DFT results

compound & system & method & remark & result \\
\hline
gas-phase reaction Al(CH3O)I2 → AlHI2 + HCHO & - & r2SCAN-D4//PBE0-D3(BJ) & not checked against measurements & enthalpy of reaction at 298 K 222.7 kJ mol⁻¹ \\
the gas-phase reaction HfCpCl3 + HOSiH2OSiH2OH → Hf(OSiH2OSiH2OH)CpCl2 + HCl & second reactant: a molecular model of a pair of neighbouring silanols; surface modeled: silica & PW6B95-D3(BJ)//ωB97X-D3(BJ) & not checked against measurements & ΔH$_{rxn}$ at 298 K -20.2 kJ mol⁻¹ \\
gas-phase reaction Al(CH3CH(CH2)CH3)2F → AlH(CH3CH(CH2)CH3)F + CH3C(CH2)CH3 & - & PBE0-D3(BJ) & the same calculation in ωB97M-V missed its lab check & enthalpy of reaction at 298 K 116.3 kJ mol⁻¹; reaction entropy change, ΔS$_r$, at 298 K and 1 bar 168 J/(mol K) \\
the gas-phase reaction Hf(MeCp)(NMe2)3 → Hf(MeCp)H(NMe2)2 + MeN=CH2 & - & r2SCAN-D4//PBE0-D3(BJ) & not checked against measurements & enthalpy of reaction at 298 K 183.8 kJ mol⁻¹ \\
gas-phase reaction MoCl5 + Si(OH)(OSiH3)3 → Mo(OSi(OSiH3)3)Cl4 + HCl & second reactant: a molecular model of a lone silanol; surface modeled: silica & PW6B95-D3(BJ)//ωB97X-D3(BJ) & not checked against measurements & ΔH$_{rxn}$ at 298 K -51.0 kJ mol⁻¹ \\
formation of Pt(SiClF₂)Cl(CO)₂ from PtCl₂(CO)₂ and SiF₂ via gas-phase insertion & - & ωB97M-V//ωB97X-D3(BJ) & this method missed its lab check on transition metals' reaction enthalpies & ΔH$_{rxn}$ at 298 K -261.6 kJ mol⁻¹; Gibbs free energy of reaction at 100 °C and 1 bar -201.1 kJ mol⁻¹; Gibbs free energy of reaction at 200 °C and 1 bar -184.0 kJ mol⁻¹; Gibbs free energy of reaction at 300 °C and 1 bar -166.9 kJ mol⁻¹; Gibbs free energy of reaction at 400 °C and 1 bar -149.8 kJ mol⁻¹ \\
gas-phase reaction Al(EtCp) → Al(CH3) + cyclo[C(CH2)CHCHCHCH] & - & optB88-vdW//PBE0-D3(BJ) & not checked against measurements & enthalpy of reaction at 298 K 232.3 kJ mol⁻¹ \\
the gas-phase reaction Ti(C6H6)2 → Ti(C6H6) + C6H6 & - & rev-vdW-DF2//PBE0-D3(BJ) & not checked against measurements; a ground state's spin is unsure & enthalpy of reaction at 298 K 327.4 kJ mol⁻¹ \\
gas-phase reaction ZnH(tBu) → ZnH2 + Me2C=CH2 & - & PBE0-D3(BJ) & not checked against measurements & enthalpy of reaction at 298 K 79.1 kJ mol⁻¹; ΔS(298 K, 1 bar) for the reaction 147 J/(mol K) \\
gas-phase reaction Al(CH3)ClF → Al(CH3)Cl + F & - & optB88-vdW//PBE0-D3(BJ) & not checked against measurements & enthalpy of reaction at 298 K 655.4 kJ mol⁻¹ \\
gas-phase reaction B(iPr)3 → BH(iPr)2 + propene & - & r2SCAN-D4//PBE0-D3(BJ) & not checked against measurements & enthalpy of reaction at 298 K 121.2 kJ mol⁻¹ \\
the gas-phase reaction BH2Br → BH + HBr & - & rev-vdW-DF2//PBE0-D3(BJ) & not checked against measurements & enthalpy of reaction at 298 K 439.5 kJ mol⁻¹ \\